Simulation summary

Formula, Space group, Case, Method, Result
V2Fe3O8, Cmc21, -, r2SCAN+U, modulus of rigidity 63 GPa; Young modulus 167 GPa
HgGeSb2, I-42d, start: HSE06, G0W0@HSE06 with spin-orbit coupling, "energy margin of the class assignment at the G0W0 level 0.13 eV; E_inv (G0W0, negative for inverted bands) -0.88 eV; persistent inversion energy in the single-shot GW approximation -0.13 eV"
La2NI3, P-1, -, vdW-DF-cx, average volume per atom 34 Å^3/atom
Ca3Ag4Au3, I4/mmm, -, DFT-r2SCAN, average volume per atom 24 Å^3/atom
VAl2O4, Pma2, -, r2SCAN+U, formation energy with respect to competing phases 38 meV per atom
Ga2B3, C2/m, -, DFT-r2SCAN, ρ 4.86 g/cm³; formation energy with respect to competing phases 74 meV per atom; cohesive energy 4.78 eV/atom; DOS at EF 0.14 per eV per atom
GaMoSi2, P42/mnm, -, DFT-r2SCAN, ρ 5.24 g/cm³; cohesive energy 4.47 eV/atom
Al2CoSi, Cmc21, -, DFT-r2SCAN, ρ 4.36 g/cm³; cohesive energy 4.45 eV/atom; DOS at EF 0.305 per eV per atom